DFT results

B3LYP gives GaBNP [P-6m2] a calculated energy gap of 1.14 eV.